Computed values

Bi6TeSe5 (P3m1), neutral Se vacancy (site 2 of 5), 36-atom cell by PBE0 -> calculated largest eigenvalue gap in the neighborhood of the Fermi level 0.573 eV, calculated energy of the lowest unoccupied state relative to the highest occupied state 0.573 eV
trigonal Cd3SeTe2 (P3m1, no. 156) by HSE06@PBE -> calculated largest eigenvalue gap in the neighborhood of the Fermi level 1.024 eV, calculated energy of the lowest unoccupied state relative to the highest occupied state 1.024 eV
rhombohedral ordered Sn0.2Si0.8C (R3m, no. 160), neutral Sn-on-Si antisite (site 3 of 4), 40-atom cell by GFN1-xTB (tight binding) -> calculated largest eigenvalue gap in the neighborhood of the Fermi level 1.697 eV, calculated energy of the lowest unoccupied state relative to the highest occupied state 1.697 eV
monoclinic H4SnN2F2 (C2/m, no. 12), neutral F vacancy, 36-atom cell by vdW-DF (remark: doubtful: the moment doesn't fit the electron count, so bands are partly filled on this k-mesh) -> calculated largest eigenvalue gap in the neighborhood of the Fermi level 0.850 eV, calculated energy of the lowest unoccupied state relative to the highest occupied state 0.000 eV